First-principles data

alpha-Ti (space group P6_3/mmc), +1.5% [1-100] uniaxial strain, lateral dimensions fixed by r2SCAN => density of states within about 0.2 eV of the Fermi energy 0.925 states/eV per atom, elastic strain energy 2.265 meV/atom, uniaxial normal stress (compression negative) 2.791 GPa
Ti2Hf2CN3 (space group R3m) by r2SCAN => density of states within about 0.2 eV of the Fermi energy 0.350 states/eV per atom
NiPt5Ge3Si (space group Amm2), uniaxial strain ε = -3% along [100] by PBE => density of states within about 0.2 eV of the Fermi energy 0.430 states/eV per atom
Hf3Ti2N5 (space group R-3m), +1% uniaxial strain along [11-20] by optB88-vdW => density of states within about 0.2 eV of the Fermi energy 0.410 states/eV per atom